Computed values

r2SCAN meta-GGA predicts that Ti2Ni (I4/mcm) has a magnetization M of 0.04 μ_B/atom. r2SCAN+D4 predicts that LiGaTe2 (P-42c) has a magnetization M of 0.00 μ_B/atom. r2SCAN meta-GGA gives La2FeGa10 (I4/mmm) a magnetization M of 0.00 μ_B/atom. r2SCAN+U predicts that Rb5Co2F12 (#2) (remark: the magnetic order is undecided) has a magnetization M of 0.26 μ_B/atom. HSE06 hybrid DFT predicts that SrLaCuCoO5 (#25) has a magnetization M of 0.00 μ_B/atom. DFT (PBE) gives MnFe2P2 (I4/mmm) a magnetization M of 0.73 μ_B/atom. r2SCAN meta-GGA predicts that KBa2Al2F11 (#139) has a magnetization M of 0.00 μ_B/atom. DFT (PBE) gives KLuTe2 (R-3m) a magnetization M of 0.00 μ_B/atom. r2SCAN meta-GGA predicts that CrSe2 (chromium diselenide) (#58) has a magnetization M of 0.68 μ_B/atom. r2SCAN+rVV10 gives LuSCl (P42/mmc) a magnetization M of 0.00 μ_B/atom. r2SCAN+rVV10 gives GdCl (P-3m1) a magnetization M of 0.00 μ_B/atom. r2SCAN meta-GGA gives monoclinic tungsten dioxide a magnetization M of 0.00 μ_B/atom. r2SCAN meta-GGA gives Ti2Ni2InSb (#160) a magnetization M of 0.00 μ_B/atom. r2SCAN+U gives RbCo2F7 (#13) a magnetization M of 0.00 μ_B/atom. DFT (PBE) gives Sc2AuSi2 (#139) a magnetization M of 0.00 μ_B/atom. HSE06 hybrid DFT gives Cs2AgFeCl6 (cesium silver iron chloride) (#225) a magnetization M of 0.00 μ_B/atom.